1. wurtzite ZnO, sodium-for-zinc substitution neighboring a sulfur-for-oxygen substitution, defect charge +1, C1 point symmetry: PBEsol at r2SCAN's lattice sulfur–oxygen bond distance in the defect center 1.725 angstrom